We ran WC on rutile VO2 (space group P42/mnm) (+2.4% biaxial strain in the (001) plane, other dimensions held) and found that its net spin moment is 0.3 μB/atom.